We ran r2SCAN+rVV10 on the (111) surface plane of ZnSc2Se4 (space group Fd-3m) and found that its surface energy is 0.81 J/m2.

We ran r²SCAN on the (001) surface of Li3Ag2AuGa4Al2O12 (space group C2/m) and found that its surface energy is 1.14 J/m2.

We ran r2SCAN+U on the (001) surface plane of ordered Mg0.75Cd0.25VF4 (space group Cmmm) and found that its surface energy is 0.93 J/m2.

We ran r2SCAN+rVV10 on the (01-12) surface plane of Mg2SI2 (space group P-3c1) (remark: perhaps lowered by a distortion) and found that its surface energy is 0.23 J/m2.

We ran r²SCAN on the (11-2) surface of CeGe7O16 (space group C2) and found that its surface energy is 0.92 J/m2.

When the (111) surface plane of PbHg5Cd12Se6S12 (space group Cm) is calculated with r2SCAN+rVV10, the surface energy is 0.37 J/m2.

When the (011) surface plane of BiBeB3O7 (space group Pc) is calculated with r²SCAN, the surface energy is 1.16 J/m2.

We ran r2SCAN+D4 on the (001) surface plane of Sc4Se3SCl4 (space group Cmm2) and found that its surface energy is 0.10 J/m2.

When the (113) surface of TiRu4Si5 (space group P4/mmm) is calculated with r²SCAN, the surface energy is 2.01 J/m2.

When the (110) surface plane of Zr6Pd2Zn (space group I4/mmm) is calculated with r²SCAN, the surface energy is 1.81 J/m2.

We ran GGA-PBEsol on the (100) surface plane of Be2Ga2Al4O11 (space group C2/c) and found that its surface energy is 1.48 J/m2.

We ran r²SCAN on the (110) surface of La3Cu3Sn2Se2 (space group I213) and found that its surface energy is 0.89 J/m2.

When the (0001) surface plane of Mo2Au2CO2 (space group R-3m) is calculated with r²SCAN, the surface energy is 0.08 J/m2.

When the (011) surface plane of MnCo5Ga6 (space group Immm) is calculated with r²SCAN, the surface energy is 1.62 J/m2.

When the (110) surface of Ti8Ge16O47Se (space group P1) is calculated with r²SCAN, the surface energy is 0.64 J/m2.

We ran r²SCAN on the (10-10) surface plane of ordered Cd0.25Zn0.75O (space group P63mc) and found that its surface energy is 0.96 J/m2.